r²SCAN gives Ca2Mn2Si2C (space group C2/m) a mean Bader atomic volume of calcium of 13.3 Å³, a mean Bader atomic volume of manganese of 14.0 Å³, a mean Bader atomic volume of silicon of 24.5 Å³ and a mean Bader atomic volume of carbon of 16.5 Å³.
r²SCAN+U gives CoRuF6 (space group R-3, #148) a mean Bader atomic volume of cobalt of 9.0 Å³, a mean Bader atomic volume of ruthenium of 10.5 Å³ and a mean Bader atomic volume of fluorine of 13.4 Å³.
r²SCAN predicts that La2Rh3CuGe4 (space group P-4m2) has a mean Bader atomic volume of lanthanum of 21.0 Å³, a mean Bader atomic volume of rhodium of 20.2 Å³, a mean Bader atomic volume of copper of 14.8 Å³ and a mean Bader atomic volume of germanium of 17.2 Å³.
r²SCAN gives Ca2Pt2InSn3 (space group Cm, #8) a mean Bader atomic volume of calcium of 14.2 Å³, a mean Bader atomic volume of platinum of 27.1 Å³, a mean Bader atomic volume of indium of 23.6 Å³ and a mean Bader atomic volume of tin of 25.3 Å³.
r²SCAN gives La2YAl3 (space group Cmmm, #65) a mean Bader atomic volume of lanthanum of 25.2 Å³, a mean Bader atomic volume of yttrium of 18.1 Å³ and a mean Bader atomic volume of aluminum of 29.6 Å³.
r²SCAN predicts that VB3 (space group C2/m, #12) has a mean Bader atomic volume of vanadium of 7.8 Å³ and a mean Bader atomic volume of boron of 7.7 Å³.
r²SCAN+rVV10 predicts that RbTl2ZnCl5 (space group I4/mcm, #140) has a mean Bader atomic volume of rubidium of 27.3 Å³, a mean Bader atomic volume of thallium of 28.9 Å³, a mean Bader atomic volume of zinc of 12.1 Å³ and a mean Bader atomic volume of chlorine of 30.4 Å³.
r²SCAN gives Sc6MgIr5 (space group Immm, #71) a mean Bader atomic volume of scandium of 10.1 Å³, a mean Bader atomic volume of magnesium of 6.5 Å³ and a mean Bader atomic volume of iridium of 27.7 Å³.
r²SCAN gives Hf2TiNi2Pd2As4 (space group Pm, #6) a mean Bader atomic volume of hafnium of 13.5 Å³, a mean Bader atomic volume of titanium of 10.3 Å³, a mean Bader atomic volume of nickel of 13.1 Å³, a mean Bader atomic volume of palladium of 17.5 Å³ and a mean Bader atomic volume of arsenic of 20.3 Å³.
r²SCAN predicts that TiCrB3 (space group Cmcm) has a mean Bader atomic volume of titanium of 8.0 Å³, a mean Bader atomic volume of chromium of 9.3 Å³ and a mean Bader atomic volume of boron of 8.5 Å³.
r²SCAN gives Ho3Ni6Al2 (space group Im-3m) a mean Bader atomic volume of holmium of 17.7 Å³, a mean Bader atomic volume of nickel of 16.2 Å³ and a mean Bader atomic volume of aluminum of 10.8 Å³.
r²SCAN+U gives Ca3CoIrO6 (space group C2/c) a mean Bader atomic volume of calcium of 11.4 Å³, a mean Bader atomic volume of cobalt of 10.5 Å³, a mean Bader atomic volume of iridium of 11.4 Å³ and a mean Bader atomic volume of oxygen of 12.7 Å³.
r²SCAN+rVV10 gives La3ScO (space group Pm-3m) a mean Bader atomic volume of lanthanum of 30.9 Å³, a mean Bader atomic volume of scandium of 27.7 Å³ and a mean Bader atomic volume of oxygen of 12.5 Å³.
r²SCAN gives Pt14CuIn (space group Amm2) a mean Bader atomic volume of platinum of 15.9 Å³, a mean Bader atomic volume of copper of 10.6 Å³ and a mean Bader atomic volume of indium of 12.6 Å³.
r²SCAN gives MgPtGe2 (space group Cmcm, #63) a mean Bader atomic volume of magnesium of 6.4 Å³, a mean Bader atomic volume of platinum of 25.5 Å³ and a mean Bader atomic volume of germanium of 19.0 Å³.
r²SCAN gives Sr2HfZrO6 (space group Fm-3m, #225) a mean Bader atomic volume of strontium of 17.4 Å³, a mean Bader atomic volume of hafnium of 9.5 Å³, a mean Bader atomic volume of zirconium of 9.6 Å³ and a mean Bader atomic volume of oxygen of 14.5 Å³.